Calculated properties

Within r²SCAN+rVV10, CsYbSe2 in P63/mmc is found to have an imaginary part of the dielectric constant due to interband transitions at 3 eV of 0.97 and an imaginary part of the dielectric constant due to interband transitions at 5 eV of 3.9.

Y4GeSi3 in Pmm2 was studied in DFT-r2SCAN, where its imaginary part of the dielectric constant due to interband transitions at 0.5 eV equals 10, its imaginary part of the dielectric constant due to interband transitions at 0.75 eV equals 23, its imaginary part of the dielectric constant due to interband transitions at 1 eV equals 19, its imaginary part of the dielectric constant due to interband transitions at 1.25 eV equals 14, its imaginary part of the dielectric constant due to interband transitions at 1.5 eV equals 13 and its imaginary part of the dielectric constant due to interband transitions at 2 eV equals 13.

Within DFT-r2SCAN, Cu2PtGa in P4/mmm is found to have an imaginary part of the dielectric constant due to interband transitions at 3 eV of 12 and an imaginary part of the dielectric constant due to interband transitions at 5 eV of 6.9.

the silver bismuth iridium oxide AgBi<sub>2</sub>IrO<sub>6</sub> in R3, no. 146 was studied in DFT-r2SCAN, where its imaginary part of the dielectric constant due to interband transitions at 0.5 eV equals 31, its imaginary part of the dielectric constant due to interband transitions at 0.75 eV equals 27, its imaginary part of the dielectric constant due to interband transitions at 1 eV equals 10, its imaginary part of the dielectric constant due to interband transitions at 1.25 eV equals 2.0, its imaginary part of the dielectric constant due to interband transitions at 1.5 eV equals 3.3 and its imaginary part of the dielectric constant due to interband transitions at 2 eV equals 2.9.